r²SCAN gives ordered CdSe0.75Te0.25 in P3m1 a formation energy of -0.70 eV per atom.

r²SCAN gives MgAgZn2 in P4/mmm a lowest optical phonon at the zone centre (negative if imaginary) of 100.5 cm⁻¹.

PET-OMat-S (machine-learned potential) gives FeCo3Mn4 in Im-3m a longitudinal speed of sound in a polycrystal of 5.821 km/s, a transverse speed of sound in a polycrystal of 3.379 km/s and an elastic Debye temperature of 495.5 K.

DD-PBE0 predicts that beta-silicon carbide (+1.5% [110]/[001] shear strain) has a computed smallest direct gap of 5.617 eV. Experiment gives unstrained SiC (3C, F-43m) a smallest direct gap of 6.0 eV (298 K).

PET-OMAD-S (machine-learned potential) predicts that chalcopyrite silver gallium selenide has a mean lattice thermal conductivity at 300 K of 1.068 W/(m K), a lattice thermal conductivity across the c axis at 300 K of 1.095 W/(m K), a lattice thermal conductivity along the c axis at 300 K of 1.015 W/(m K) and a mean lattice thermal conductivity at 300 K with a single isotope of each element of 1.074 W/(m K). When it is measured, the thermal conductivity is 0.011 W/(cm K) (chalcopyrite, single crystal), the thermal conductivity is 1.1 W/(m K) (single crystal, in the basal plane) and the thermal conductivity is 1 W/(m K) (single crystal, along c).

HSE gives CuTaGe in P4/nmm (remark: doubtful: it includes the strain energy of another functional's geometry) a formation energy of -0.27 eV per atom.

HLE17 gives ordered LiBeP0.5Sb0.5 in P4mm a mean electron effective mass of 0.69 electron masses.

PET-MAD-S 1.6 (machine-learned potential) predicts that PbSi3CGe3 in Pmm2 (+1.2% biaxial strain in the (100) plane) has a lowest optical phonon at the zone centre (negative if imaginary) of 80.29 cm⁻¹.

r²SCAN predicts that Ga3Al3P4As2 in P3m1 (remark: without LO-TO splitting) has a highest zone-center phonon frequency of 467 cm⁻¹.

GGA-PBEsol predicts that MgCaAsH in P4/nmm has an elastic constant C13 of 30.48 GPa, an elastic constant C33 of 55.10 GPa, an elastic constant C44 of 31.46 GPa, a Poisson's ratio (Hill average) of 0.228, a longitudinal speed of sound in a polycrystal of 5.167 km/s and a transverse speed of sound in a polycrystal of 3.067 km/s.

GGA-PBEsol gives ZnNiBa4 in P4/mmm (remark: without LO-TO splitting) a highest zone-center phonon frequency of 117 cm⁻¹.

r2SCAN+D3(BJ)-ATM predicts that PdF4 (palladium tetrafluoride) in Fdd2 ((001) biaxial strain, ε = +0.8%) has a static dielectric constant of 5.0.